Simulation summary

When Cu<sub>3</sub>SbTe<sub>4</sub> [Pmm2] (Aem2-ordered) is calculated with hybrid DFT (HSE06) (remark: doubtful: it includes the strain energy of another functional's geometry), the ΔH<sub>f</sub> is -0.07 eV per atom. When Ru<sub>5</sub>Sc<sub>4</sub>Y [P4/mmm] is calculated with DFT (r2SCAN), the ΔH<sub>f</sub> is -0.50 eV per atom. When Sn<sub>2</sub>HfS<sub>6</sub> [P-31m] is calculated with rev-vdW-DF2, the ΔH<sub>f</sub> is -0.85 eV per atom. We ran DFT (r2SCAN) on Cd3Zn2Se3Te2 [Cm] and found that its ΔH<sub>f</sub> is -0.68 eV per atom. When Lu<sub>2</sub>TeS [R-3m] is calculated with DFT (PBEsol), the ΔH<sub>f</sub> is -1.57 eV per atom. We ran DFT (LDA) on LiVPtHg [F-43m] and found that its ΔH<sub>f</sub> is -0.19 eV per atom. When AgVF6 [R-3] is calculated with PET-MAD-S 1.6+D3(BJ) (machine-learned potential), the ΔH<sub>f</sub> is -2.55 eV per atom. We ran DFT (LDA) on Ti6MoWFe4 [I4/mmm] (remark: doubtful: it includes the strain energy of another functional's geometry) and found that its ΔH<sub>f</sub> is -0.33 eV per atom. We ran hybrid DFT (HSE06) on RuCoZr<sub>2</sub>Si<sub>2</sub> [C2/m] and found that its ΔH<sub>f</sub> is -0.86 eV per atom. When VBiO<sub>3</sub> [R3c] is calculated with DFT (PBEsol), the ΔH<sub>f</sub> is -1.80 eV per atom. We ran hybrid DFT (HSE06) on Y5CSe4 [I4/m] and found that its ΔH<sub>f</sub> is -1.75 eV per atom. We ran DFT (PBEsol) on PtNi<sub>2</sub>Ti [P4/mmm] and found that its ΔH<sub>f</sub> is -0.68 eV per atom. We ran DFT (r2SCAN) on Sb<sub>4</sub>SiSe<sub>8</sub> [F-43m] and found that its ΔH<sub>f</sub> is -0.31 eV per atom. We ran r2SCAN+rVV10 on Sn<sub>2</sub>ZrS<sub>6</sub> [P-31c] (remark: doubtful: it includes the strain energy of another functional's geometry) and found that its ΔH<sub>f</sub> is -0.94 eV per atom. When Al<sub>6</sub>Ir<sub>5</sub> [Immm] is calculated with TM, the ΔH<sub>f</sub> is -0.85 eV per atom. We ran hybrid DFT (HSE06) on Mg2ZrTiO6 [P4/mmm] (remark: doubtful: it includes the strain energy of another functional's geometry) and found that its ΔH<sub>f</sub> is -2.61 eV per atom. We ran hybrid DFT (HSE06) on InCoSc<sub>2</sub> [P4/mmm] (remark: doubtful: it includes the strain energy of another functional's geometry) and found that its ΔH<sub>f</sub> is -0.55 eV per atom. We ran MS-B86bl on InNi<sub>2</sub>MnN [P4/mmm] (remark: doubtful: it includes the strain energy of another functional's geometry) and found that its ΔH<sub>f</sub> is -0.07 eV per atom. When Mo<sub>2</sub>TiSiN<sub>2</sub> [P4mm] is calculated with r2SCAN+rVV10 (remark: doubtful: it includes the strain energy of another functional's geometry), the ΔH<sub>f</sub> is -0.34 eV per atom. When Ag<sub>3</sub>Ti<sub>2</sub> [I4/mmm] is calculated with DFT (LDA) (remark: doubtful: it includes the strain energy of another functional's geometry), the ΔH<sub>f</sub> is 0.08 eV per atom. When Ga<sub>5</sub>Te<sub>6</sub> [C2/m] is calculated with r2SCAN-L, the ΔH<sub>f</sub> is -0.22 eV per atom. When BaIr2Ga5 [Immm] is calculated with DFT (r2SCAN), the ΔH<sub>f</sub> is -0.56 eV per atom. We ran DFT (PBEsol) on Al<sub>3</sub>P<sub>2</sub>Sb [Immm] and found that its ΔH<sub>f</sub> is -0.21 eV per atom. We ran DFT (r2SCAN) on SnHg<sub>3</sub>S<sub>4</sub> [Pm-3m] and found that its ΔH<sub>f</sub> is -0.23 eV per atom. When PtO<sub>2</sub>F [C222<sub>1</sub>] is calculated with hybrid DFT (HSE06) (remark: doubtful: it relaxed to a cell whose proportions differ from the given one's by over 8%), the ΔH<sub>f</sub> is -0.27 eV per atom. When K<sub>3</sub>BAs<sub>2</sub> [C2/c] is calculated with DFT (PBEsol), the ΔH<sub>f</sub> is -0.30 eV per atom. When V3Mo3Sb2 [R32] is calculated with AM05 (remark: doubtful: it includes the strain energy of another functional's geometry), the ΔH<sub>f</sub> is -0.14 eV per atom. When Pb3HgS3Se [R3m] is calculated with DFT (PBEsol), the ΔH<sub>f</sub> is -0.41 eV per atom. When VSn<sub>3</sub>S<sub>2</sub>Se<sub>6</sub> [P3m1] is calculated with DFT (LDA) (remark: doubtful: it includes the strain energy of another functional's geometry), the ΔH<sub>f</sub> is -0.45 eV per atom. We ran r2SCAN-L on Al<sub>5</sub>Cu<sub>3</sub>NiPt [P4mm] (remark: doubtful: it includes the strain energy of another functional's geometry) and found that its ΔH<sub>f</sub> is -0.43 eV per atom. We ran MS1 on Li3NbO4 [I-42m] and found that its ΔH<sub>f</sub> is -2.55 eV per atom. When Al<sub>3</sub>B<sub>3</sub>N<sub>4</sub>Sb<sub>2</sub> [P3m1] is calculated with PET-OMat-S (machine-learned potential) (remark: doubtful: it includes the strain energy of another functional's geometry), the ΔH<sub>f</sub> is -0.23 eV per atom.